O₃PbRa (Pm3̄m)
functional: HSE06 with spin-orbit coupling
energy gap Eg from HSE06 with spin-orbit interaction: 0.00 eV
E_inv (HSE06, negative for inverted bands): -0.60 eV

PbSb₂Te₄ (R3̄m)
functional: HSE06 with spin-orbit coupling
energy gap Eg from HSE06 with spin-orbit interaction: 0.17 eV
E_inv (HSE06, negative for inverted bands): -0.19 eV
HSE06 topologically non-trivial gap: 0.17 eV

half-Heusler LuPtSb
functional: HSE06 with spin-orbit coupling
energy gap Eg from HSE06 with spin-orbit interaction: 0.17 eV
E_inv (HSE06, negative for inverted bands): 0.17 eV
HSE06 topologically non-trivial gap: 0.00 eV

AgAsSr (P6₃/mmc)
functional: HSE06 with spin-orbit coupling
energy gap Eg from HSE06 with spin-orbit interaction: 0.32 eV
E_inv (HSE06, negative for inverted bands): 0.32 eV

thallium bismuth selenide (R3̄m)
functional: HSE06 with spin-orbit coupling
energy gap Eg from HSE06 with spin-orbit interaction: 0.15 eV
E_inv (HSE06, negative for inverted bands): -0.15 eV

rhombohedral Sb2Te3 (R-3m)
functional: HSE06 with spin-orbit coupling
energy gap Eg from HSE06 with spin-orbit interaction: 0.19 eV
E_inv (HSE06, negative for inverted bands): -0.26 eV
HSE06 topologically non-trivial gap: 0.19 eV

PbSr₂ (P6₃/mmc)
functional: HSE06 with spin-orbit coupling
energy gap Eg from HSE06 with spin-orbit interaction: 0.00 eV
E_inv (HSE06, negative for inverted bands): -1.38 eV
HSE06 topologically non-trivial gap: 0.00 eV

Hg₂PoSe (Cmmm)
functional: HSE06 with spin-orbit coupling
energy gap Eg from HSE06 with spin-orbit interaction: 0.13 eV
E_inv (HSE06, negative for inverted bands): -0.34 eV
HSE06 topologically non-trivial gap: 0.13 eV

BiInS₂ (P3̄m1)
functional: HSE06 with spin-orbit coupling
energy gap Eg from HSE06 with spin-orbit interaction: 0.04 eV
E_inv (HSE06, negative for inverted bands): -0.29 eV
HSE06 topologically non-trivial gap: 0.04 eV

pilsenite (Bi₄Te₃)
functional: HSE06 with spin-orbit coupling
energy gap Eg from HSE06 with spin-orbit interaction: 0.00 eV
HSE06 topologically non-trivial gap: 0.00 eV